r2SCAN on r2SCAN+rVV10 geometries run on a-SiO₂ with F coverage of 4.1 nm⁻², reacted MoOCl4 (split into Cl3MoO (on O) and Cl (on Si)), adsorbed at a surface density of 0.69 × 10¹⁴ per cm² (remark: one small patch, and a learned potential made the glass; the surface is metastable, as it has a lower form; other products may be lower) finished: change in the vacuum energy level from the adsorbate-free to the adsorbate-covered surface = -0.01 eV
HSE06 ΔSCF on r2SCAN geometries run on InGaZnO₄ in the amorphous state, Ga atom (neighbours O at 1.84, 1.85 and 1.87 Å; H at 1.59 Å; nearest metal Zn at 2.69 Å; 1.59 Å from the defect) at an O vacancy holding two H (charge 0; as two H on metals; the missing O was bonded to 1 In, 1 Ga and 1 Zn; nearest metals Ga at 1.9 Å, Zn at 2.3 Å, In at 2.5 Å, Ga at 2.8 Å and Ga at 3.1 Å) (remark: not checked against measurements; a learned potential made the glass; includes a lasting rearrangement of the glass) finished: Ga 2p XPS binding energy shift vs. the mean over Ga atoms in the defect-free film = -0.09 eV